DFT results

| formula | symmetry | functional | result |
|---|---|---|---|
| Na<sub>2</sub>CuAs | Cmcm, #63 | DFT (r2SCAN) | elastic constant (C44) 39.3 GPa; elastic constant (C55) 15.9 GPa; elastic constant (C66) 9.9 GPa |
| Co(NO<sub>3</sub>)<sub>2</sub>·2H<sub>2</sub>O | P2<sub>1</sub>/c, #14 | r²SCAN+U+rVV10 | elastic constant (C44) 25.0 GPa; elastic constant (C55) 13.9 GPa; elastic constant (C66) 26.5 GPa; elastic constant (C15) -3.9 GPa; elastic constant (C25) -7.9 GPa; elastic constant (C35) -5.3 GPa |
| Y<sub>4</sub>Ni<sub>3</sub>Rh | Pmm2, #25 | DFT (r2SCAN) | elastic constant (C44) 41.2 GPa; elastic constant (C55) 32.5 GPa; elastic constant (C66) 29.1 GPa |
| NaTlAl2Cl8 | R-3 | r²SCAN+rVV10 | elastic constant (C11) 31.2 GPa; elastic constant (C12) 15.1 GPa; elastic constant (C13) 11.1 GPa; elastic constant (C33) 26.5 GPa; elastic constant (C44) 9.2 GPa; elastic constant (C14) 1.2 GPa |
| Mg<sub>3</sub>Au<sub>2</sub>Ga<sub>4</sub> | C2/m, #12 | DFT (r2SCAN) | elastic constant (C46) -11.8 GPa |
| La<sub>2</sub>Pt<sub>4</sub>Al<sub>5</sub> | Fmmm, #69 | DFT (r2SCAN) | elastic constant (C11) 199 GPa; elastic constant (C12) 80.8 GPa; elastic constant (C13) 102 GPa; elastic constant (C22) 160 GPa; elastic constant (C23) 101 GPa; elastic constant (C33) 200 GPa |
| Cs<sub>2</sub>SnF<sub>4</sub> | Cmcm, #63 | DFT (r2SCAN) | elastic constant (C44) 7.6 GPa; elastic constant (C55) 5.3 GPa; elastic constant (C66) 10.9 GPa |
| BiVS<sub>2</sub> | P-1, #2 | DFT (r2SCAN) | elastic constant (C11) 110 GPa; elastic constant (C12) 37.8 GPa; elastic constant (C13) 27.7 GPa; elastic constant (C22) 92.0 GPa; elastic constant (C23) 43.2 GPa; elastic constant (C33) 202 GPa |